compound; system; theory; remark; E⁰ vs. standard hydrogen electrode [V]
aqueous half-reaction [WO2F2(H2O)2] + H⁺ + e⁻ ⇌ [WOF2(OH)(H2O)2]; -; r²SCAN-D4/SMD//B3LYP-D4 with 12 explicit outer waters; the method's mean absolute error on like measurements is 0.30 V; -0.84
aqueous half-reaction [WOF4(H2O)] + H⁺ + e⁻ ⇌ [WF4(OH)(H2O)]; -; ωB97M-V/C-PCM//B3LYP-D4 with no outer waters; the same calculation in ωB97M-V/SMD missed its lab check; -0.53
[TiF2(H2O)4]²⁺ + e⁻ ⇌ [TiF2(H2O)4]⁺ couple (aq); -; ωB97M-V/SMD//B3LYP-D4 with 12 explicit outer waters; the method's mean absolute error on like measurements is 0.19 V; 0.62
[Cu(C4H2O4)(H2O)3]/[Cu(C4H2O4)(H2O)2]⁻ + H2O couple in water; ligand, in any protonation state: maleate; ωB97M-V/SMD//B3LYP-D4 with no outer waters and a literature proton hydration energy; "this method missed its lab check; the method's mean absolute error on like measurements is 0.49 V"; 0.21
reduction half-reaction of [WOF3(OH)(H2O)]⁻ in aqueous solution, [WOF3(OH)(H2O)]⁻ + H⁺ + e⁻ → [WF3(OH)2(H2O)]⁻; -; r²SCAN-D4/SMD//B3LYP-D4 with 12 explicit outer waters; "the method's mean absolute error on like measurements is 0.30 V; a species may have a lower form"; -1.09
aqueous half-reaction [VOCl2(OH)(H2O)]⁻ + H2O + H⁺ + e⁻ → [VCl2(OH)2(H2O)2]⁻; -; PBE0-D3(BJ)/SMD//B3LYP-D4 with 12 explicit outer waters; the method's mean absolute error on like measurements is 0.19 V; 0.47
aqueous half-reaction [TiOCl4]²⁻ + H2O + H⁺ + e⁻ ⇌ [TiCl4(OH)(H2O)]²⁻; -; ωB97M-V/SMD//B3LYP-D4 with no outer waters; "this method missed its lab check; the method's mean absolute error on like measurements is 0.49 V"; 0.01